Computed values

[vdW-DF2] V4Se3S5 (Cm): calculated VBM–CBM gap = 0.0 eV
[optB88-vdW] CaTl2I4 (C2/m), -3.6% uniaxial strain along [010], other dimensions held (remark: doubtful: it relaxed to a cell whose proportions differ from the given one's by over 8%): calculated VBM–CBM gap = 2.6 eV